{"formula": "third saddle point along the H3PO4-promoted aqueous hydrolysis of the Si-N bond of Si(OH)3-N(CH3)SiH3 (cluster model for SiCN)", "case": "3 further explicit waters, etchant at 1 mol/L, associative path; at this point: Si-N breaks", "xc": "ωB97M-V/SMD//B3LYP-D4", "WBI(Si–N_leaving)": 0.21, "partial charge on the central Si from IAO population analysis [e]": 1.88, "IAO atomic charge on the departing N atom [e]": -0.82}
{"formula": "first intermediate in the aqueous cleavage of the Si-N bond of Si(NHSiH3)F2-NHSiH3 (a cluster model of silicon nitride) by F⁻ with NH4⁺", "case": "3 further explicit waters, etchant at 1 mol/L, its parts already together, associative path; at this point: adduct", "xc": "ωB97M-V/SMD//B3LYP-D4", "WBI(Si–N_leaving)": 0.73, "partial charge on the central Si from IAO population analysis [e]": 1.89, "IAO atomic charge on the departing N atom [e]": -1.18}
{"formula": "the first intermediate in the aqueous cleavage of the Si-N bond of Si(NHSiH3)2(NH2)-NH2 (a cluster model of silicon nitride) by water (helped by NH3)", "case": "3 further explicit waters, etchant at 1 mol/L, associative path; at this point: adduct", "xc": "ωB97M-V/SMD//B3LYP-D4", "WBI(Si–N_leaving)": 0.59, "partial charge on the central Si from IAO population analysis [e]": 1.69, "IAO atomic charge on the departing N atom [e]": -0.98, "Si-O WBO (newly formed bond)": 0.47}
{"formula": "fifth intermediate in the aqueous cleavage of the Si-N bond of Si(NH2)2(OH)-N(SiH3)2 (a cluster model of silicon nitride) by HF2⁻ with NH4⁺", "case": "3 further explicit waters, etchant at 1 mol/L, its parts already together, associative path; at this point: adduct", "xc": "ωB97M-V/SMD//B3LYP-D4", "WBI(Si–N_leaving)": 0.41, "partial charge on the central Si from IAO population analysis [e]": 1.82, "IAO atomic charge on the departing N atom [e]": -1.10}
{"formula": "transition state 2 of the aqueous SiF3-NHSiH3 + HF reaction (Si-N cleavage, silicon nitride cluster model)", "case": "2 further explicit waters, etchant at 1 mol/L, associative path; at this point: H transfer", "xc": "ωB97M-V/SMD//B3LYP-D4", "WBI(Si–N_leaving)": 0.64, "partial charge on the central Si from IAO population analysis [e]": 2.03, "IAO atomic charge on the departing N atom [e]": -1.10}
{"formula": "fourth transition state in the aqueous cleavage of the Si-N bond of Si(NH2)3-N(SiH3)2 (a cluster model of silicon nitride) by HF with H3PO4", "case": "3 further explicit waters, etchant at 1 mol/L, its parts already together, associative path; at this point: Si-F breaks", "xc": "ωB97M-V/SMD//B3LYP-D4", "WBI(Si–N_leaving)": 0.75, "partial charge on the central Si from IAO population analysis [e]": 1.74, "IAO atomic charge on the departing N atom [e]": -1.33}
{"formula": "first transition state in the aqueous cleavage of the Si-N bond of SiF3-NHSi(OH)3 (a cluster model of silicon nitride) by acid hydrolysis with H3O⁺", "case": "3 further explicit waters, etchant at 1 mol/L, associative path; at this point: Si-O forms", "xc": "ωB97M-V/SMD//B3LYP-D4", "WBI(Si–N_leaving)": 0.80, "partial charge on the central Si from IAO population analysis [e]": 2.02, "IAO atomic charge on the departing N atom [e]": -1.22, "Wiberg bond index of the forming Si–O bond": 0.24}
{"formula": "Int-1 in the proton-assisted (H3O⁺) aqueous hydrolysis of the Si-N bond in the silicon nitride model SiF3-N(SiH3)2", "case": "2 further explicit waters, etchant at 1 mol/L, associative path; at this point: adduct", "xc": "ωB97M-V/SMD//B3LYP-D4", "WBI(Si–N_leaving)": 0.77, "partial charge on the central Si from IAO population analysis [e]": 1.99, "IAO atomic charge on the departing N atom [e]": -1.35, "Si-O WBO (newly formed bond)": 0.36}
{"formula": "TS3 of the acid hydrolysis of the Si-N bond in SiF3-NHCH3 (a SiCN cluster model) with H3O⁺ in water", "case": "3 further explicit waters, etchant at 1 mol/L, associative path; at this point: Si-N breaks and H transfer", "xc": "ωB97M-V/SMD//B3LYP-D4", "WBI(Si–N_leaving)": 0.08, "partial charge on the central Si from IAO population analysis [e]": 2.11, "IAO atomic charge on the departing N atom [e]": -0.69}
{"formula": "first intermediate formed when H2F3⁻ cleaves the Si-N bond of Si(NHSiH3)2(NH2)-NHSiH3 (a silicon nitride model cluster) in water", "case": "3 further explicit waters, etchant at 1 mol/L, associative path; at this point: adduct", "xc": "ωB97M-V/SMD//B3LYP-D4", "WBI(Si–N_leaving)": 0.72, "partial charge on the central Si from IAO population analysis [e]": 1.73, "IAO atomic charge on the departing N atom [e]": -1.16, "Si-F WBO (newly formed bond)": 0.43}
{"formula": "the second intermediate in the aqueous cleavage of the Si-N bond of Si(NH2)3-N(SiH3)2 (a cluster model of silicon nitride) by H2O2 (keeping its O-O bond)", "case": "3 further explicit waters, etchant at 1 mol/L, associative path; at this point: adduct", "xc": "ωB97M-V/SMD//B3LYP-D4", "WBI(Si–N_leaving)": 0.65, "partial charge on the central Si from IAO population analysis [e]": 1.72, "IAO atomic charge on the departing N atom [e]": -1.34, "Si-O WBO (newly formed bond)": 0.71}
{"formula": "second TS in the aqueous Si-N bond-breaking reaction between HF and the SiF3-NHSi(CH3)3 cluster model of SiCN", "case": "3 further explicit waters, etchant at 1 mol/L, associative path; at this point: H transfer", "xc": "ωB97M-V/SMD//B3LYP-D4", "WBI(Si–N_leaving)": 0.67, "partial charge on the central Si from IAO population analysis [e]": 2.02, "IAO atomic charge on the departing N atom [e]": -1.09}
{"formula": "the fourth transition state in the aqueous cleavage of the Si-N bond of SiF3-N(CH3)2 (a cluster model of SiCN) by water", "case": "3 further explicit waters, in pure water, associative path; at this point: Si-N breaks and 2 H transfers", "xc": "ωB97M-V/SMD//B3LYP-D4", "WBI(Si–N_leaving)": 0.05, "partial charge on the central Si from IAO population analysis [e]": 2.11, "IAO atomic charge on the departing N atom [e]": -0.53}
{"formula": "fourth transition state in the aqueous cleavage of the Si-N bond of Si(NHSiH3)(NH2)2-NHSiH3 (a cluster model of silicon nitride) by two HF", "case": "3 further explicit waters, etchant at 1 mol/L, its parts already together, associative path; at this point: H transfer", "xc": "ωB97M-V/SMD//B3LYP-D4", "WBI(Si–N_leaving)": 0.52, "partial charge on the central Si from IAO population analysis [e]": 1.80, "IAO atomic charge on the departing N atom [e]": -1.02}
{"formula": "fifth intermediate in the aqueous cleavage of the Si-N bond of Si(NH2)3-N(SiH3)2 (a cluster model of silicon nitride) by HF with H3PO4", "case": "3 further explicit waters, etchant at 1 mol/L, its parts already together, associative path; at this point: adduct", "xc": "ωB97M-V/SMD//B3LYP-D4", "WBI(Si–N_leaving)": 0.65, "partial charge on the central Si from IAO population analysis [e]": 1.70, "IAO atomic charge on the departing N atom [e]": -1.32}
{"formula": "intermediate in the aqueous cleavage of the Si-N bond of Si(SiH3)3-NHSiH3 (a cluster model of silicon-rich nitride) by HF with H3O⁺", "case": "3 further explicit waters, etchant at 1 mol/L, its parts already together, associative path; at this point: adduct", "xc": "ωB97M-V/SMD//B3LYP-D4", "WBI(Si–N_leaving)": 0.36, "partial charge on the central Si from IAO population analysis [e]": 0.44, "IAO atomic charge on the departing N atom [e]": -0.95, "Si-F WBO (newly formed bond)": 0.36}